Computed values

crystal	case	functional	remark	result
clean W(110)	HfCl4 adsorbed on a full inhibitor layer of (dimethylamino)dimethyl(octyl)silane (bound by SiMe2(nOct)(NMe2) → SiC11H26N* + CH3*; 1.3 per nm²), 1.48 nm² cell	transition-state theory on optB88-vdW//r2SCAN+rVV10	not checked against measurements; it binds more strongly between the inhibitors; rates may be too high at low temperature; with estimated vibrations	Arrhenius desorption activation energy of the intact molecule at 250 °C 0.64 eV; decadic logarithm of the molecular desorption rate constant in s⁻¹ at 150 °C 8.8; decadic logarithm of the molecular desorption rate constant in s⁻¹ at 250 °C 10.3; decadic logarithm of the molecular desorption rate constant in s⁻¹ at 350 °C 11.3
CH3N(CH3)CH2CHN(CH3)CH3 adsorbed at the Ni-terminated (100) face of δ-Ni2Si, with axes b < a < c	-	rev-vdW-DF2	-	Bader charge on the adsorbate (net) 0.12 e; ΔΦ (after minus before adsorption) at one adsorbate per 1.05 nm² -1.81 eV; highest-frequency harmonic mode of the adsorbate 3049 1/cm